Computed values

* Ba2Ca2SbBiS in I4mm, (100) surface, 5.2 Å film: r2SCAN CBM depth below vacuum 1.6 eV